Computed values

1. Sc3Ru2Co (Cmmm), (010) surface, 6.6 Å film: DFT (r2SCAN) density of states N(E) averaged over approximately EF ± 0.2 eV 1.100 states/eV per atom
2. cubic Hf-Co-Ni-Ga compound HfCoNiGa (F-43m, no. 216): DFT-PBEsol density of states N(E) averaged over approximately EF ± 0.2 eV 0.809 states/eV per atom, average Fermi velocity 3.003 10⁵ m/s, GH 52.41 GPa, Hill-averaged Young's modulus 143.7 GPa, c11 223.4 GPa, c12 166.4 GPa